Formula & System & Method & Remark & Result \\
\hline
Cl-terminated Si(100)-(2×1) (one Cl per dimer atom) & etch step (*Si)2SiCl2 + HF(g) → (*Si)SiCl2F + *SiH (HF breaking the Si-Si back bond; once the site has reacted with 1 Cl2), 1.18 nm² cell & transition-state theory on HSE06-D3(BJ)//r2SCAN+rVV10 with a ωB97M-V cluster correction & r2SCAN+rVV10 missed its lab check on barriers; includes the strain of a crowded layer & log₁₀[r(1 Torr, 25 °C)/s⁻¹] for reaction from the gas phase (r per free site) -16.4; log₁₀[r(1 Torr, 250 °C)/s⁻¹] for reaction from the gas phase (r per free site) -8.3; log₁₀[r(1 Torr, 600 °C)/s⁻¹] for reaction from the gas phase (r per free site) -3.9; log10(k/s⁻¹) for barrier crossing from the adsorbed state at 25 °C -9.6 \\
F-covered α-cristobalite SiO$_2$(101), 4.9 F per nm² & ligand transfer F* + Ga(CH3)3 → CH3* + GaF(CH3)2, which hands CH3 to a top Si atom (originally bonded to 3 O and 1 F), 1.63 nm² cell & transition-state theory on ωB97M-V//r2SCAN+rVV10 & r2SCAN+rVV10 missed its lab check on barriers & log10 of the rate of passing over the activation barrier in s⁻¹ per available site, gas reactant at 1 Torr, 150 °C -9.1; log10 of the rate of passing over the activation barrier in s⁻¹ per available site, gas reactant at 1 Torr, 250 °C -7.4; log10 of the rate of passing over the activation barrier in s⁻¹ per available site, gas reactant at 1 Torr, 350 °C -6.3; log10(k/s⁻¹) from the adsorbed state at 150 °C -1.6; log10(k/s⁻¹) from the adsorbed state at 250 °C 0.8; log10(k/s⁻¹) from the adsorbed state at 350 °C 2.5 \\
Si0.5Ge0.5(100)-(2×1), with one H on each dimer atom & etch step (*Si)2(*SiH)Ge(OH) + H2O(g) → (*Si)2Ge(OH)2 + *SiH2 (H2O breaking the Ge-Si dimer bond), at the Ge that starts bonded to O at 1.81, Si at 2.40, Si at 2.42 and Si at 2.46 Å, whose 2.46 Å bond breaks, 1.22 nm² cell & transition-state theory on r2SCAN+rVV10 & this method missed its lab check on barriers; one random arrangement of the alloy & log₁₀[r(1 Torr, 25 °C)/s⁻¹] for reaction from the gas phase (r per free site) -14.4; log₁₀[r(1 Torr, 250 °C)/s⁻¹] for reaction from the gas phase (r per free site) -7.2; log₁₀[r(1 Torr, 600 °C)/s⁻¹] for reaction from the gas phase (r per free site) -3.3; log10(k/s⁻¹) for barrier crossing from the adsorbed state at 25 °C -12.5; log10(k/s⁻¹) for barrier crossing from the adsorbed state at 250 °C -2.1; log10(k/s⁻¹) for barrier crossing from the adsorbed state at 600 °C 3.4 \\